| compound | symmetry | case | functional | remark | result |
|---|---|---|---|---|---|
| 3R-molybdenum(IV) sulfide | No. 160 | B interstitial defect (Bᵢ), under the most favourable growth conditions for the dopant, Δμ_B = -0.2 eV relative to the elemental phase | r2SCAN+rVV10 with HSE06 band edges | a lower state may be missing; the defect may not keep this charge in a larger cell; an unsure finite-size correction; not checked against measurements | E_form at the VBM (q = +3) 2.94 eV |
| wurtzite AlN | P63mc | interstitial Ni, in the growth that favours it most, with chemical potentials relative to the elements of 0 eV for Ni | r2SCAN with HSE06 band edges | a lower state may be missing; an unsure finite-size correction; not checked against measurements | E_form at the VBM (q = +3) 0.95 eV; E_form at the VBM (q = +2) 0.65 eV |